Calculated properties

crystal & space group & theory & result \\
\hline
Cu₂Au₃Ga & Cmmm & r2SCAN & states at Fermi level with spin-orbit coupling 0.30 per eV per atom \\
CoInSn & F-43m & r2SCAN & states at Fermi level with spin-orbit coupling 0.67 per eV per atom \\
Ba5Au2 & C2/c & r2SCAN & states at Fermi level with spin-orbit coupling 1.01 per eV per atom \\
GaV₂Te₄ & C2/m & r2SCAN+rVV10 & states at Fermi level with spin-orbit coupling 0.35 per eV per atom \\
Mg₂Ir₅InB₂ & P4/mbm & r2SCAN & states at Fermi level with spin-orbit coupling 0.26 per eV per atom \\
Hf₃Fe₂Cu & P4/mmm & r2SCAN & states at Fermi level with spin-orbit coupling 0.66 per eV per atom; cohesive energy with spin-orbit coupling 5.34 eV/atom \\
Ba₂Pt₂Al & R-3m & r2SCAN+rVV10 & states at Fermi level with spin-orbit coupling 0.57 per eV per atom \\
CaAu₃Si & P4/nmm & r2SCAN & states at Fermi level with spin-orbit coupling 0.43 per eV per atom \\